Simulation summary

## LaCeO2Br2 (P4mm)
r²SCAN+rVV10 results
largest sphere-integrated spin magnetic moment: 0.94 μ_B

## Y6Mg2ON (Fm-3m)
DFT-r2SCAN results
ΔEf: -1.08 eV/atom